First-principles data

InGaZnO4 with an amorphous structure, O atom (neighbours Ga at 2.03 Å (which has 4 O), Zn at 2.04 Å (4 O), In at 2.09 Å (6 O), Zn at 2.11 Å (4 O); 3.61 Å from the defect) at interstitial H (charge -1; as H on metal; nearest metals Zn at 1.7 Å, In at 2.1 Å, Zn at 2.9 Å, Ga at 3.0 Å and In at 3.2 Å)
functional: HSE06 ΔSCF on r²SCAN geometries
remark: not checked against measurements; a learned potential made the glass; usually not the lowest form at this charge; includes a lasting rearrangement of the glass; without the cell's charged background, about 0.2 eV higher per unit of positive charge
O 1s XPS binding energy shift vs. the mean over O atoms in the defect-free film: 0.85 eV

gaseous RuCl2(CO)4, name: tetracarbonyldichlororuthenium
functional: ωB97M-V//ωB97X-D3(BJ)
spin degeneracy of the electronic ground state: 1

native cobalt oxide, modelled as wurtzite CoO(0001) with 5.7 bridging OH/nm², tetraisopropoxohafnium adsorbed, A = 1.40 nm² per cell
functional: transition-state theory on r²SCAN+rVV10
remark: not checked against measurements; includes a rearrangement of the surface
kB T² d ln k_des/dT for molecular desorption at 250 °C: 2.96 eV
log10 of the prefactor of molecular desorption in s⁻¹ at 250 °C: 22.3
decadic logarithm of the molecular desorption rate constant in s⁻¹ at 150 °C: -13.0
decadic logarithm of the molecular desorption rate constant in s⁻¹ at 250 °C: -6.2
decadic logarithm of the molecular desorption rate constant in s⁻¹ at 350 °C: -1.6
decadic logarithm of the molecular desorption rate constant in s⁻¹ at 450 °C: 1.6

gaseous CrCl2, name: chromium dichloride
functional: ωB97X-D3(BJ)
harmonic frequency 1 of 3 (lowest to highest): 59 cm^-1
harmonic frequency 2 of 3 (lowest to highest): 365 cm^-1
harmonic frequency 3 of 3 (lowest to highest): 488 cm^-1

SiF3CH3 on the Si-terminated C49-TiSi2(021) surface (a < c < b)
functional: r²SCAN+rVV10//rev-vdW-DF2
remark: the same calculation in rev-vdW-DF2 missed its lab check
adsorption energy (negative values indicate binding): -0.30 eV
ΔE_form (ref. CH4(g), SiH4(g), HF(g), H2(g)): -4.42 eV

gas-phase dissociative electron attachment e⁻ + Te(vinyl)2 → Te(vinyl)⁻ + C2H3
functional: CCSD(T)//ωB97X-D3(BJ)
remark: not checked against measurements
0 K thermochemical threshold energy: 0.65 eV

the gas-phase dissociation MgClBr → MgBr + Cl
functional: PBE0-D3(BJ)//ωB97X-D3(BJ)
remark: not checked against measurements
bond dissociation energy at 0 K: 4.58 eV

an adlayer of MeCp on Al/Sc-terminated Al3Sc(111), 1.16 nm² cell
functional: optB88-vdW//rev-vdW-DF2
remark: not checked against measurements; a forced packing, past saturation
E_form per adsorbate (mean, 4.3 nm⁻², reference states CH4(g), H2(g)): 5.91 eV

single carbon atom on the (110) face of molybdenum
functional: r²SCAN+rVV10
remark: this method missed its lab check on barriers
minimum activation energy for surface diffusion by hopping: 1.100 eV

an isolated pair of neutral Xe and La atoms, lowest electronic state found, classical scattering by the repulsive part of the potential, Xe striking La at rest, by laboratory energy
functional: scalar-relativistic r²SCAN
remark: not checked against measurements
stopping cross section due to elastic nuclear collisions at 195 eV: 667 eV Å²
stopping cross section due to elastic nuclear collisions at 584 eV: 1200 eV Å²
stopping cross section due to elastic nuclear collisions at 1945 eV: 2120 eV Å²
stopping cross section due to elastic nuclear collisions at 5836 eV: 3350 eV Å²

WS2-on-WS2-on-MoS2 trilayer whose layers occupy AbA, CaC and AbA sites, stacking listed bottom to top, anions in uppercase, layers strained to a common in-plane lattice constant
functional: HSE06 on r²SCAN+rVV10 geometries
remark: not checked against measurements
CBM weight on layer 2 from the bottom: 0.00 %
CBM weight on layer 3 from the bottom: 0.00 %

dissociative electron capture by Rh(N2) in the gas phase to form Rh⁻ and N2
functional: PBE0-D3(BJ)//ωB97X-D3(BJ)
remark: not checked against measurements; an atom's spin-orbit lowering may be too small
0 K thermochemical threshold energy: -0.04 eV

the reaction SiBrCl2* → SiBrCl* + Cl* on Si-terminated NbSi2(10-12)
functional: RPBE//rev-vdW-DF2
remark: not checked against measurements
reaction energy at infinite separation of the adsorbed species: -0.23 eV

tetragonal P42/nmc phase of ZrO2 with La on 6.25% of the cation sublattice, 1.56% of O sites vacant for charge compensation and a further 1.56% vacant without compensation, zero pressure, one Zr30La2O62 SQS
functional: DFT-r2SCAN
remark: not checked against measurements
tr(ε∞)/3: 5.20

second transition state in the aqueous cleavage of the Si-O bond of Si(CH3)-O at a corner of the cage Si4O6, whose other corners bear H (a cluster model of a low-k organosilicate) by HF with H3O⁺, 3 further explicit waters, etchant at 1 mol/L, its parts already together, associative path; at this point: Si-O breaks and 2 H transfers
functional: ωB97M-V/SMD//B3LYP-D4
Wiberg bond order between the central Si and the leaving O: 0.42
IAO charge on the central Si atom: 1.79 e
leaving O atom charge (IAO): -1.02 e

gas-phase reaction Al(CH3CH(CH2)CH3)2(hfac) → AlH(CH3CH(CH2)CH3)(hfac) + CH3C(CH2)CH3, hfac: hexafluoroacetylacetonate
functional: PBE0-D3(BJ)
remark: the same calculation in ωB97M-V missed its lab check on main-group barriers
ΔH‡_298 (single step): 178.9 kJ mol⁻¹
one-step entropy of activation (298 K, 1 bar): -8 J/(mol K)

clean amorphous HfO2 surface, top Hf atom (originally bonded to 5 O) carrying 4 acac (the surface has 4 H on its O atoms), surface area of 1.19 nm² per cell
functional: r²SCAN+rVV10
remark: a state may be metastable; crowded by its periodic images; one patch of a glass that a learned potential made
Bader net atomic charge (NAC) of Hf: 2.80 e
combined Bader charge of the ligands: -2.87 e
outward relaxation of the Hf atom: 3.87 Å
shortest bond length between the Hf atom and the surface: 2.04 Å
number of bonds still linking the Hf atom to the surface: 1

amorphous In-Zn oxide (In:Zn = 1:1), In atom (bonded to 6 O; 2.50 Å from the defect) at interstitial H (charge +1; as a hydroxyl; nearest metals Zn at 2.4 Å, In at 2.5 Å, Zn at 2.6 Å, In at 2.6 Å and In at 2.7 Å)
functional: HSE06 on r²SCAN geometries
remark: such values missed their lab check, which had only other elements; a learned potential made the glass
¹¹⁵In quadrupole coupling C_Q (eQV_zz/h): 116 MHz

reaction of adsorbed Ta(CH3)Br4 with adsorbed H to form adsorbed TaBr4 and adsorbed CH4 on the Al-terminated (110) facet of Al3Ta
functional: RPBE//rev-vdW-DF2
remark: a lower minimum lies just before the saddle
activation barrier from reactants adsorbed at infinite separation: 0.53 eV

the gas-phase ion-pair formation e⁻ + SiH3(NiPr2) → SiH3⁻ + NiPr2⁺ (rearranged) + e⁻
functional: PBE0-D3(BJ)//ωB97X-D3(BJ)
remark: not checked against measurements
0 K thermochemical threshold energy: 7.39 eV

hydroxylated α-Al2O3(0001) surface (15.3 bridging OH nm⁻²), reaction O-H* + (O)2AlCl* → (O)3Al* + HCl (later ligand exchange; following O-H* + AlCl3 → O-AlCl2* + HCl and then O-H* + O-AlCl2* → (O)2AlCl* + HCl; the grafted Al is bonded to two O and one OH of the surface), A = 1.37 nm² per surface cell
functional: ωB97M-V//r²SCAN+rVV10
remark: r2SCAN+rVV10 missed its lab check on barriers; the products lie above the transition state; the saddle covers only part of the step
ΔE‡: 1.54 eV
overall energy barrier including desorption (largest rise from any state to a later one): 2.11 eV

amorphous indium zinc oxide with an atomic In:Zn ratio of 1:5, metal with a share of the trapped electrons at an O vacancy holding one H (charge -1; with two electrons trapped on metals)
functional: DFT-r2SCAN
remark: such values missed their lab check; a learned potential made the glass; most sites may ionize in a larger cell; most sites are probably less stable than at charge +1
mean absolute ⁶⁷Zn quadrupolar coupling constant C_Q over 6 sites where that atom is Zn: 28.6 MHz
smallest absolute ⁶⁷Zn NQCC (C_Q) of 6 sites with Zn in that position: 14.5 MHz
⁶⁷Zn NMR quadrupolar coupling magnitude abs(C_Q), highest of 6 Zn sites: 38.8 MHz
spread (1 s.d.) in the absolute value of the nuclear quadrupole coupling constant C_Q of ⁶⁷Zn among 6 sites where the atom is zinc: 8.8 MHz

electron-induced heterolytic cleavage PHBr → PBr⁺ + H⁻ in the gas phase
functional: B2GP-PLYP-D3(BJ)//ωB97X-D3(BJ)
remark: not checked against measurements
0 K thermochemical threshold energy: 11.39 eV

hydrogen-terminated germanium (111) with one hydrogen atom on every surface atom, band of the Ge-H stretch of GeH bonded to three Ge (one mode per cell) at the reacting site before the step Ge-H* + HfCl4 → Ge-HfCl3* + HCl, in-plane cell area of 1.2 nm²
functional: r²SCAN+rVV10
avg. bond length (stretching bonds): 1.545 Å
k∥ (Cartesian, interatomic, along the bond): 14.8 eV/Å²